Computed values

## PZT 50/50 (R3m, No. 160), substitutional Er impurity at the Pb site, on the 3a site with 9 O neighbours at a mean 2.77 Å
r2SCAN results
unpaired electrons outside 4f shells (charge +1): 0.0
unpaired electrons outside 4f shells (charge 0): 1